- YAgS2 (C2), (100) surface, 10.0 Å film: HSE06 surface formation energy 0.51 J/m^2
- Fe$_3$As (P6$_3$/mmc, #194), (10$\bar{1}$0) face, 4.3 Å slab: HSE06 (remark: doubtful: it includes the strain energy of another functional's geometry) surface formation energy 0.79 J/m^2